We ran r²SCAN on the point defect O_{i} in cubic zinc sulfide and found that its closest oxygen–sulfur distance, charge state +1 is 1.59 angstrom.